Within r²SCAN, orthorhombic Ni2Ge is found to have a modulus of elasticity in shear of 48 GPa and a Young's modulus of 133 GPa.
orthorhombic Sc6MgNi2 (space group Immm, no. 71) was studied in r²SCAN, where its modulus of elasticity in shear equals 20 GPa and its Young's modulus equals 55 GPa.
Within r²SCAN, hexagonal Pm2RhSi3 (space group P6/mmm, no. 191) is found to have a modulus of elasticity in shear of 67 GPa and a Young's modulus of 166 GPa.
Within r2SCAN+rVV10, monoclinic Ni3IrTe8 (space group C2/m, no. 12) is found to have a modulus of elasticity in shear of 28 GPa and a Young's modulus of 71 GPa.